DFT results

According to r2SCAN+rVV10, ordered Rb0.5K0.5SnSb [P3m1] has a splitting of the top two valence bands of 0.62 eV.

According to r²SCAN, GeO2 (germania) [C222_1] has a me* along c of 0.46 m0, a me* along b of 0.47 m0 and a me* along a of 0.53 m0.

At the r²SCAN level, Mo1 Ru5 Ti6 [Immm] shows a real part of the relative permittivity at 633 nm of 21 and an ε″(633 nm) of 42.

According to r²SCAN, VWCoIr [Pmmm] has a plasma frequency of 5.75 eV, a root mean square (RMS) electron velocity on the Fermi surface of 4.70 ×10⁵ m/s, an interconnect figure of merit ρλ of 7.74 ×10⁻¹⁶ Ω m², a minimum plasma frequency of 3.81 eV, a max. plasma freq. of 6.57 eV and a resistivity–mean free path product along the best axis of 5.75 ×10⁻¹⁶ Ω m².